* a-Al2O3 with a surface OH coverage of 7.2 per nm², Mo(CO)6 adsorbed on a full inhibitor layer of benzotriazole (bound by benzotriazole + OH* → C6H4N3* + H2O; 3.6 per nm²), less one molecule per cell,, 1.11 nm² cell: optB88-vdW//r2SCAN+rVV10 (remark: not checked against measurements; includes a rearrangement of the surface; one patch of a glass that a learned potential made; the slab has a lower form) energy of molecular adsorption, with negative values meaning bound -1.01 eV
* methylated amorphous SiO2 (a model of SiOCH), with 2.8 Si-CH3 and 1.4 OH per nm², carrying the product of Ru(chd)(CO)3 → Ru(chd)(CO)2* + CO, H2 adsorbed, 1.45 nm² cell: ωB97M-V//r2SCAN+rVV10 (remark: not checked against measurements; one patch of a glass that a learned potential made; the slab may have a lower form) energy of molecular adsorption, with negative values meaning bound -0.10 eV